Mn2FeCr3O8 [R-3m], temperature: 300
functional: r²SCAN+U
share of the heat-carrying phonons' scattering that is by four-phonon collisions at 300 K by the Boltzmann equation in r2SCAN+U: 5.2 %
free path beyond which half of the heat is carried at 300 K by the Boltzmann equation in r2SCAN+U: 146.8 nm